Calculated properties

MACE-MPA-0 (machine-learned potential) predicts that Cd4SSeTe2 (C2/m) has an E_form of -0.4 eV per atom.